* As2Te2S [R-3m, no. 166]: HSE06+D3 E_f -0.04 eV/atom
* ThRu3Si2 (thorium ruthenium silicide) [P6/mmm, no. 191], (11-21) slab: DFT (r2SCAN) surface energy σ 1.87 J/m2